First-principles data

When Hg-site Ga (Ga_Hg) in HgSe (space group P42/mnm) (1 in 16) is calculated with GGA-PBEsol (remark: doubtful), the energy of substitution is -0.3 eV.

We ran r²SCAN on Ga-site Sn (Sn_Ga) (12-fold site) in Ga7Pt2Sc (space group Fmmm) (1 in 21) and found that its energy of substitution is 0.5 eV.

When Ti-site Zr (Zr_Ti) (site 1 of 2) in Ti4SrO8 (space group R-3m) (1 in 8) is calculated with HSE06, the energy of substitution is -0.2 eV.

We ran r²SCAN on Ti-site Hf (Hf_Ti) (site 2 of 3) in Al2Ti5N3 (space group R-3m) (1 in 20) and found that its energy of substitution is 0.5 eV.